- In8AsP3Sb4 in C2: PET-OMAD-S (machine-learned potential) Hill-averaged shear modulus GH 23.19 GPa, Hill Young's modulus EH 60.26 GPa, Poisson's ratio (Voigt–Reuss–Hill average) 0.299, empirical-model Hv 3.502 GPa, polycrystalline P-wave velocity 3.853 km/s, polycrystalline transverse sound velocity 2.062 km/s
- MgCd2Zn3S6 in P3m1, -1% biaxial strain in the (11-20) plane: GW (G₀W₀@PBE) calculated Eg 2.51 eV